Simulation summary

Crystal; Space group; Case; Functional; Result
MnP-type IrSi; -; shear strain of +4.5% between the [100] and [010] directions; DFT (PBE); "electronic DOS in a window of about ±0.2 eV centered on the Fermi energy 0.398 states/eV per atom; strain energy 8.513 meV per atom; shear stress 4.122 GPa"
HfTaN2; #187; at a pressure of 2 GPa; PET-MAD-S 1.6 (machine-learned potential); V/N 10.9 Å³/atom
In2PAs; #115; biaxial ε∥ = +0.8%, (110) plane; DFT (PBEsol); frequency of the lowest Γ-point optical mode (negative values denote imaginary frequencies) 55.58 cm^-1
La2Ni2I; P-6m2; -0.75% biaxial strain in the (11-20) plane; DFT (PBEsol); (11-20) out-of-plane strain 0.986 %